formula  case  method  remark  result
gaseous Zr(OMe)  name: methoxozirconium  binary-encounter-Bethe (BEB) theory on Hartree-Fock orbitals with an ωB97M-V threshold  not checked against measurements; Hartree-Fock's electronic state may differ from DFT's  peak total electron-impact ionization cross section 10.3 Å²; electron energy at the peak of the ionization cross section 60 eV
gaseous WO2H  name: hydridodioxotungsten  binary-encounter-Bethe (BEB) theory on Hartree-Fock orbitals with an ωB97M-V threshold  not checked against measurements; Hartree-Fock's electronic state may differ from DFT's  peak total electron-impact ionization cross section 7.09 Å²; electron energy at the peak of the ionization cross section 88 eV
gaseous SnCl2I  name: dichloroiodotin  binary-encounter-Bethe (BEB) theory on Hartree-Fock orbitals with an ωB97M-V threshold  not checked against measurements  peak total electron-impact ionization cross section 14.6 Å²; electron energy at the peak of the ionization cross section 62 eV
gaseous Sn(iPr)(NMe2)3  name: tris(dimethylamido)(isopropyl)tin  binary-encounter-Bethe (BEB) theory on Hartree-Fock orbitals with an ωB97M-V threshold  not checked against measurements  peak total electron-impact ionization cross section 35.5 Å²; electron energy at the peak of the ionization cross section 74 eV
gaseous GaH2(OH2)  name: aquadihydridogallium  binary-encounter-Bethe (BEB) theory on Hartree-Fock orbitals with an ωB97M-V threshold  not checked against measurements  peak total electron-impact ionization cross section 6.60 Å²; electron energy at the peak of the ionization cross section 70 eV
gaseous Y(NH2)3  name: triamidoyttrium  binary-encounter-Bethe (BEB) theory on Hartree-Fock orbitals with an ωB97M-V threshold  not checked against measurements; Hartree-Fock's electronic state may differ from DFT's  peak total electron-impact ionization cross section 12.6 Å²; electron energy at the peak of the ionization cross section 75 eV
gaseous SiH3CH2SiH2Me  name: 1,3-disilabutane  binary-encounter-Bethe (BEB) theory on Hartree-Fock orbitals with an ωB97M-V threshold  -  peak total electron-impact ionization cross section 13.6 Å²
gaseous RuBr(CO)2  name: bromodicarbonylruthenium  binary-encounter-Bethe (BEB) theory on Hartree-Fock orbitals with an ωB97M-V threshold  not checked against measurements; Hartree-Fock's electronic state may differ from DFT's  peak total electron-impact ionization cross section 13.6 Å²; electron energy at the peak of the ionization cross section 80 eV
gaseous WF3(NH2)  name: amidotrifluorotungsten  binary-encounter-Bethe (BEB) theory on Hartree-Fock orbitals with an ωB97M-V threshold  not checked against measurements; Hartree-Fock's electronic state may differ from DFT's  peak total electron-impact ionization cross section 9.17 Å²; electron energy at the peak of the ionization cross section 101 eV
gaseous InHEt2  name: diethylhydridoindium  binary-encounter-Bethe (BEB) theory on Hartree-Fock orbitals with an ωB97M-V threshold  not checked against measurements  peak total electron-impact ionization cross section 15.9 Å²; electron energy at the peak of the ionization cross section 74 eV
gaseous Mo(O)Et  name: ethyloxomolybdenum  binary-encounter-Bethe (BEB) theory on Hartree-Fock orbitals with an ωB97M-V threshold  not checked against measurements; Hartree-Fock's electronic state may differ from DFT's  peak total electron-impact ionization cross section 11.6 Å²; electron energy at the peak of the ionization cross section 77 eV
gaseous ReS3  name: rhenium trisulfide  binary-encounter-Bethe (BEB) theory on Hartree-Fock orbitals with an ωB97M-V threshold  not checked against measurements; its ionization threshold is unsure; Hartree-Fock's electronic state may differ from DFT's  peak total electron-impact ionization cross section 14.4 Å²; electron energy at the peak of the ionization cross section 65 eV
gaseous Re(O)H  name: hydridooxorhenium  binary-encounter-Bethe (BEB) theory on Hartree-Fock orbitals with an ωB97M-V threshold  not checked against measurements; Hartree-Fock's electronic state may differ from DFT's; a ground state's spin is unsure  peak total electron-impact ionization cross section 6.85 Å²; electron energy at the peak of the ionization cross section 76 eV
gaseous W(CO)5(NCMe)  name: (acetonitrile)pentacarbonyltungsten  binary-encounter-Bethe (BEB) theory on Hartree-Fock orbitals with an ωB97M-V threshold  not checked against measurements; its ionization threshold is unsure; Hartree-Fock's electronic state may differ from DFT's  peak total electron-impact ionization cross section 25.0 Å²; electron energy at the peak of the ionization cross section 84 eV
gaseous SnMe3(iPr)  name: isopropyltrimethyltin  binary-encounter-Bethe (BEB) theory on Hartree-Fock orbitals with an ωB97M-V threshold  not checked against measurements  peak total electron-impact ionization cross section 21.1 Å²; electron energy at the peak of the ionization cross section 70 eV
gaseous Rh(OAc)2  name: bis(acetato)rhodium  binary-encounter-Bethe (BEB) theory on Hartree-Fock orbitals with an ωB97M-V threshold  not checked against measurements; Hartree-Fock's electronic state may differ from DFT's  peak total electron-impact ionization cross section 17.9 Å²; electron energy at the peak of the ionization cross section 92 eV